With rev-vdW-DF2//r2SCAN+rVV10, we obtain for the reaction PH2C(CH3)3(g) → PHC(CH3)3* + H* (dissociative adsorption) at the two atoms of one dimer (bare Si and bare Si) on otherwise chlorine-covered silicon (001)-(2×1) surface (in-plane supercell area 2.36 nm²) (remark: r2SCAN+rVV10 missed its lab check on barriers) an energy barrier measured from the adsorbed state of 0.90 eV, a transition state energy with respect to the isolated reactants of -1.02 eV and an activation energy for the back reaction of 1.13 eV.
With rev-vdW-DF2//r2SCAN+rVV10, we obtain for the reaction O-SiMe3* + SiCl4 → O-SiCl3* + SiMe3Cl (inhibitor's displacement; following O-H* + SiMe3(NMe2) → O-SiMe3* + HNMe2; the grafted Si is bonded to one O of the surface) on α-cristobalite SiO2(101) with 4.9 single silanols per nm² (1.63 nm² cell) (remark: not checked against measurements) an energy barrier measured from the adsorbed state of 2.78 eV, a transition state energy with respect to the isolated reactants of 2.40 eV, an E_a,rev (from adsorbed products) of 2.93 eV and a ΔE‡_overall, largest rise from any state to a subsequent one, desorption step included of 2.78 eV.